Computed values

With DFT-r2SCAN, we obtain for Bi$_2$MgSnO$_6$ (R3) a net moment of 0.00 μB per atom.

Calculations on CaPd$_4$Si$_3$ (P4/mmm) with DFT-r2SCAN yield a root-mean-square Fermi velocity of 5.52 10⁵ m/s, a plasma frequency along a of 5.42 eV, a plasma frequency along b of 5.42 eV and a plasma frequency along c of 3.79 eV.

Calculations on WRe$_3$ (P-6m2) with DFT-r2SCAN yield a density of 20.46 g/cm³, an energy above competing phases of 175 meV/atom, a cohesive energy of 7.49 eV/atom and a states at Fermi level of 0.95 per eV per atom.

With DFT-r2SCAN, we obtain for HfRh2 (Cmmm) a net moment of 0.00 μB per atom.

Calculations on the Ba$_4$Bi$_3$(100) surface (I-43d) with r2SCAN+rVV10 yield a surface energy of 0.51 J/m².

With DFT-r2SCAN, we obtain for Gd2Ni2Pb (Cmmm) a shear modulus of 31 GPa and a Young's modulus of 83 GPa.

With DFT-r2SCAN, we obtain for anticotunnite rubidium sulphide a net moment of 0.00 μB per atom.

Calculations on BaCdPF (P4/nmm) with DFT-r2SCAN yield a density of 5.53 g/cm³, an energy above competing phases of -8 meV/atom and a cohesive energy of 3.89 eV/atom.

Calculations on BaZnSi (P6$_3$/mmc) with G0W0@r2SCAN yield a lifetime of electrons at 2 eV by G0W0 of 4.2 fs, an inelastic mean free path of electrons at 2 eV by G0W0 of 2.4 nm, an inelastic mean free path of electrons at 5 eV by G0W0 of 1.2 nm, a lifetime of holes at 2 eV by G0W0 of 2.7 fs and an inelastic mean free path of holes at 2 eV by G0W0 of 1.4 nm.

With Boltzmann equation in r2SCAN, we obtain for Mg$_5$ZnO$_6$ (C2/m) a ratio of the best direction's lattice thermal conductivity to the worst's at 300 K by the Boltzmann equation in r2SCAN of 1.11, a lattice thermal conductivity in r2SCAN at 300 K in the worst direction of 17.4 W/(m K), a mean width of the phonons, as a share of their frequency, at 300 K by the Boltzmann equation in r2SCAN of 1.24 % and a mean lattice thermal conductivity at 300 K by the Boltzmann equation in r2SCAN of 18.16 W/(m K).

With Boltzmann equation in PET-MAD, on a structure that the potential relaxed and DFT didn't, we obtain for ordered Mg$_{0.5}$Hg$_{0.5}$O (R-3m) (temperature: 300) a share of the lattice thermal conductivity that is tunnelling between modes at 300 K by the Boltzmann equation in a learned potential of 0.85 %, a share of the heat-carrying phonons' scattering that is by four-phonon collisions at 300 K by the Boltzmann equation in a learned potential of 4.5 %, a free path beyond which half of the heat is carried at 300 K by the Boltzmann equation in a learned potential of 41.0 nm, a lattice thermal conductivity along a at 300 K by the Boltzmann equation in a learned potential of 19.01 W/(m K), a lattice thermal conductivity along b at 300 K by the Boltzmann equation in a learned potential of 19.01 W/(m K) and a lattice thermal conductivity along c at 300 K by the Boltzmann equation in a learned potential of 29.43 W/(m K).

With DFT-r2SCAN, we obtain for RhCd$_2$Pb (Fm-3m) a theoretical band gap of 0.00 eV.

With r2SCAN with the gap of HSE06, with independent particles, we obtain for zinc blende magnesium selenide a highest principal long-wave refractive index of 2.08 and an energy of the single oscillator that stands for its dispersion of 6.9 eV.

With r2SCAN+DMFT at 600 K with a fixed double counting, paramagnetic, with an assumed rate for phonons, we obtain for Mg3Ni2Ge (Fd-3m) (remark: with mostly assumed scattering) a resistivity at 600 K by DMFT of 37 μΩ cm and a Seebeck coefficient at 600 K by DMFT of -2 μV/K.

Calculations on TiCuGa$_2$ (P4/mmm) with DFT-r2SCAN yield a net moment of 0.00 μB per atom.

Calculations on the V$_3$Cr$_2$B$_6$(010) surface (Cmmm) (no spin) with DFT-PBEsol yield a surface energy of 3.77 J/m².

Calculations on FeCo$_5$Ga$_4$ (P4/mmm) (u: 6.9, double counting: fixed, bands: r2scan, kelvin: 600) with r2SCAN+DMFT at 600 K with U = 6.9 eV and a fixed double counting yield a resistivity's change with a tenth of the assumed scattering rate of 43 %, a paramagnet's power factor at 600 K by DMFT of 3.4 μW/(cm K²) and a paramagnet's electronic thermal conductivity at 600 K by DMFT of 15.2 W/(m K).

Calculations on Sc$_4$TiN$_5$ (I4/m) with DFT-r2SCAN yield a contrast of the reflectance between polarisations at 555 nm of 2 points.

Calculations on Y2RaO2 (I4/mmm) with r2SCAN+rVV10 yield a ratio of the second-greatest to the greatest of the three principal plasma energies of 1, a share of sunlight that a flat surface absorbs of 57 %, a transmittance of daylight through a film 10 nm thick of 60 %, a plasmonic quality −ε1/ε2 at 1550 nm of 0.06, a reflectance at 1550 nm of 59 % and a contrast of the reflectance between polarisations at 1550 nm of 4 points.

Calculations on the SrCu$_4$As$_2$(0001) surface (R-3m) with r2SCAN+rVV10 yield a work function of 2.50 eV.

With r2SCAN+rVV10, we obtain for Zr$_4$Al$_2$S (Amm2) a density of 5.32 g/cm³, an energy above competing phases of 147 meV/atom, a cohesive energy of 5.67 eV/atom and a states at Fermi level of 0.50 per eV per atom.

Calculations on Ho$_4$S$_3$ (R-3m) with linear response in r2SCAN yield an electron-phonon coupling λ of 0.31.

With DFT-HSE06, we obtain for LaMnSbO6 (P312) a theoretical band gap of 4.02 eV.

Calculations on CuMgO2 (C2/m) with DFT-r2SCAN yield a net moment of 0.00 μB per atom.